| formula | space group | functional | effective mass of electrons [m0] |
|---|---|---|---|
| triclinic Zn3MgCd2Se6 | P1, no. 1 | DFT (PBEsol) | 0.09 |